{"formula": "gas-phase reaction Bi(CF3)3 → Bi(CF3)2 + CF3", "xc": "PBE0-D3(BJ)", "Bi-C bond distance to the departing ligand in the reactant complex [Å]": 2.316, "overall Wiberg-Mayer bond order between the leaving ligand and the rest of the complex": 0.83, "relaxed force constant of the breaking bond [N/m]": 164, "total Bader charge of the departing ligand in the reactant complex [e]": -0.36, "ΔE_elec for dissociation into unrelaxed fragments [kJ/mol]": 215}